When a ScAl3N4(010) [wurtzite (11-20)]/BaSnO3(110) stack is calculated with r2SCAN+rVV10, the ideal work of separation is 1.90 J/m², the minimum distance across the interface d_min is 1.77 Å and the interface dipole potential is -0.0322 eV. When P213 RuSi(100) on P-3m1 La2O3(0001) is calculated with r2SCAN+rVV10, the ideal work of separation is 1.63 J/m², the minimum distance across the interface d_min is 1.72 Å and the interface dipole potential is 1.38 eV. We ran r2SCAN+rVV10 on a NbSe2(0001)/Bi2Te3(0001) stack (remark: this method failed a lab check: work of separation) and found that its ideal work of separation is 0.318 J/m². We ran r2SCAN+rVV10 on an InS(010)/Sr2NI(0001) stack, coincidence cell 2 and found that its ideal work of separation is 0.485 J/m², its minimum distance across the interface d_min is 2.96 Å and its interface dipole potential is -0.0591 eV. When a TiIr3(100)/Cu(100) stack, coincidence cell 2 is calculated with r2SCAN+rVV10, the ideal work of separation is 4.09 J/m², the minimum distance across the interface d_min is 2.41 Å and the CPD is 0.569 eV. We ran r2SCAN+rVV10 on Pnma CoB(110) on Fm-3m MgO(100) (remark: this method failed a lab check: work of separation) and found that its ideal work of separation is 1.16 J/m². When a SrMg(100)/MgO(100) stack is calculated with r2SCAN+rVV10 (remark: this method failed a lab check: work of separation), the ideal work of separation is 0.781 J/m². We ran r2SCAN+rVV10 on a TiN(100)/KO(010) stack (remark: this method failed a lab check: work of separation) and found that its ideal work of separation is 0.381 J/m². We ran r2SCAN+rVV10 on C2/m HgCdO2(100) on P4/nmm PbBrF(001) and found that its ideal work of separation is 0.410 J/m², its minimum distance across the interface d_min is 2.31 Å and its interface dipole potential is -0.712 eV. We ran r2SCAN+rVV10 on P-31m BaSb2O6(10-11) on P-43m Cu3VS4(110) and found that its ideal work of separation is 0.746 J/m², its minimum distance across the interface d_min is 1.89 Å and its interface dipole potential is -0.749 eV. When a RbTmS2(0001)/hexagonal CdS(10-10) stack is calculated with r2SCAN+rVV10, the ideal work of separation is 0.305 J/m², the minimum distance across the interface d_min is 3.54 Å and the interface dipole potential is -2.43 eV. When a FeSe2(010)/ZnSb2O6(100) stack, coincidence cell 2 is calculated with r2SCAN+rVV10, the ideal work of separation is 1.50 J/m², the minimum distance across the interface d_min is 2.01 Å and the interface dipole potential is -1.16 eV. We ran r2SCAN+rVV10 on Cmcm ZrSi2(001) on Pnma Ca2Ge(001) (remark: this method failed a lab check: work of separation) and found that its ideal work of separation is 1.38 J/m². When a hexagonal MoTe2(0001)/GaS(0001) stack is calculated with r2SCAN+rVV10, the ideal work of separation is 0.292 J/m², the minimum distance across the interface d_min is 3.90 Å and the interface dipole potential is 0.0669 eV. We ran r2SCAN+rVV10 on a K(100)/Ba3GeO(010) stack (remark: this method failed a lab check: work of separation) and found that its ideal work of separation is 0.499 J/m². When a GaSb(110)/ScNbO4(110) stack, coincidence cell 2 is calculated with r2SCAN+rVV10, the ideal work of separation is 0.424 J/m², the minimum distance across the interface d_min is 1.91 Å and the interface dipole potential is 0.692 eV. We ran r2SCAN+rVV10 on a Fe2B(101)/Ba2Nb5O9(001) stack and found that its ideal work of separation is 1.80 J/m², its minimum distance across the interface d_min is 1.95 Å and its CPD is 1.14 eV. We ran r2SCAN+rVV10 on P63/mmc Mg(0001) on Fm-3m Co(111) and found that its ideal work of separation is 2.71 J/m², its minimum distance across the interface d_min is 2.50 Å and its CPD is -1.30 eV. We ran r2SCAN+rVV10 on I-4m2 KGa3(112) on F-43m CdSe(100) and found that its ideal work of separation is 1.23 J/m², its minimum distance across the interface d_min is 2.41 Å and its interface dipole potential is -1.94 eV. When a La3TaO7(100)/Bi4Ge3O12(100) stack is calculated with r2SCAN+rVV10, the ideal work of separation is 1.24 J/m², the minimum distance across the interface d_min is 1.70 Å and the interface dipole potential is -2.52 eV. When a BaMoO3(100)/MgS(100) stack is calculated with r2SCAN+rVV10 (remark: this method failed a lab check: work of separation), the ideal work of separation is 1.09 J/m². When a V2AlC(0001)/AgInSe2(110) stack, coincidence cell 2 is calculated with r2SCAN+rVV10 (remark: this method failed a lab check: work of separation), the ideal work of separation is 2.65 J/m². We ran r2SCAN+rVV10 on a MgCl2(0001)/tetragonal HfO2(101) stack and found that its ideal work of separation is 0.343 J/m², its minimum distance across the interface d_min is 3.21 Å and its interface dipole potential is -0.635 eV. We ran r2SCAN+rVV10 on a CuAl(11-2)/Zn2SnO4(100) [spinel (110)] stack (remark: this method failed a lab check: work of separation) and found that its ideal work of separation is 2.28 J/m². When a trigonal La2O3(0001)/SrTiO3(100) stack is calculated with r2SCAN+rVV10, the ideal work of separation is 1.25 J/m², the minimum distance across the interface d_min is 1.90 Å and the interface dipole potential is -0.345 eV. We ran r2SCAN+rVV10 on Pm-3n Nb3Sn(111) on Fm-3m Co(111) and found that its ideal work of separation is 3.60 J/m², its minimum distance across the interface d_min is 2.38 Å and its CPD is -1.46 eV. When I41/amd Zr9S2(001) on Im-3m W(100), fit 2 is calculated with r2SCAN+rVV10, the ideal work of separation is 5.21 J/m², the minimum distance across the interface d_min is 2.71 Å and the CPD is -0.743 eV. We ran r2SCAN+rVV10 on I-42d AgAlTe2(110) on I41/amd ZrSiO4(110) and found that its ideal work of separation is 0.569 J/m², its minimum distance across the interface d_min is 1.81 Å and its interface dipole potential is 0.325 eV. When a SnF3(110)/InAs(110) stack, coincidence cell 2 is calculated with r2SCAN+rVV10, the ideal work of separation is 0.347 J/m², the minimum distance across the interface d_min is 2.31 Å and the interface dipole potential is 0.161 eV. When Fm-3m Al(111) on Pnna BiNbO4(010) is calculated with r2SCAN+rVV10 (remark: this method failed a lab check: work of separation), the ideal work of separation is 0.789 J/m². When a PbTe(100)/Sr3GeO(010) stack is calculated with r2SCAN+rVV10, the ideal work of separation is 0.919 J/m², the minimum distance across the interface d_min is 2.24 Å and the interface dipole potential is 1.69 eV. We ran r2SCAN+rVV10 on a HfPdSn(110)/Si(110) stack and found that its ideal work of separation is 2.66 J/m², its minimum distance across the interface d_min is 2.43 Å and its interface dipole potential is -0.663 eV.